DFT results

With harmonic transition-state theory on rev-vdW-DF2, we obtain for the reaction CH3C* → CH2C* + H* on Rh(211) (remark: this method missed its lab check on barriers) a log10(k_1/s⁻¹), forward step, T = 200 °C of 6.4, a log10(k_1/s⁻¹), forward step, T = 300 °C of 7.5, a log10(k_1/s⁻¹), forward step, T = 400 °C of 8.2 and a log10 of the reverse rate coefficient in s⁻¹ per surface site at 300 °C, for unit coverages of the reacting species of 5.9.

With PW6B95-D3(BJ)//ωB97X-D3(BJ), we obtain for the product complex of the gas-phase ligand exchange Ru(Me-amd)2(CO)2 + BH3 → RuH(Me-amd)(CO)2 + BH2N(C(CH3)(NCH3))(CH3) (singlet; Me-amd: N,N'-dimethylacetamidinate) (remark: not checked against measurements) an enthalpy relative to the separated reactants at 298 K of -299.0 kJ mol⁻¹.

Calculations on an Y substitutional on Hf (Y_Hf) in hafnon (HfSiO₄) (with the pure elements as reservoirs) with r²SCAN with HSE06 band edges (remark: not checked against measurements) yield a defect formation energy at mid-gap of 0.27 eV and a preferred defect charge q with the electron chemical potential at mid-gap of -1 e.

Calculations on a 6-atom Fe cluster on graphene (unreacted with the surface) with r²SCAN+rVV10 (remark: this method missed its lab check) yield an energy of the heaped or upright form less the flat-lying form of -2.30 eV.

Calculations on a Ga atom (bonded to 4 O at 1.81 to 1.86 Å) (the lower in coupling of 2 such) in amorphous InGaZnO₄ with a low mass density of 5.24 g cm⁻³ (defect-free, quenched sample 8) with r²SCAN with semicore states (remark: such values missed their lab check; a learned potential made the glass) yield a C_Q(⁷¹Ga) of -7.5 MHz.

With r²SCAN+rVV10, we obtain for the reaction H2O(g) → OH* + H* (dissociative adsorption; OH goes to the Si atom and H to the C atom) at two bonded surface atoms (bare Si and bare C) on otherwise H-saturated 4H-SiC(112̄0) (1.07 nm² cell) (remark: this method missed its lab check on barriers) an E_a from the adsorbed state of 0.14 eV, a TS energy vs. separated reactants of -0.95 eV and a reverse barrier of 3.07 eV.

Calculations on the [RuO₂F(OH)₂]⁻ anion in water (trigonal bipyramidal, singlet) with ωB97M-V/SMD//B3LYP-D4 with 12 explicit outer waters (remark: a closed shell was kept, though an open one is lower) yield a net IAO charge on the outer-sphere waters of -0.25 e.

With RPBE + transition-state theory with a kT/h prefactor, we obtain for a Si dangling bond (three O back bonds) near the interface of SiO₂ with the polar faces of 4H-SiC (4.6 Å into the amorphous SiO2 from interface 1, the Si face, (0001), of 4H-SiC against SiO2, total charge 0, reaction: Si• + HCl → Si-Cl + H) (remark: one path at one site in one model; not checked against measurements) a log10 k_f (k_f in s⁻¹, ZPE-corrected) at 125 °C of 8.2, a log10 k_f (k_f in s⁻¹, ZPE-corrected) at 400 °C of 10.4, a decadic logarithm of the ZPVE-corrected rate constant of the reverse reaction in s⁻¹ at 125 °C of 7.0 and a decadic logarithm of the ZPVE-corrected rate constant of the reverse reaction in s⁻¹ at 400 °C of 9.6.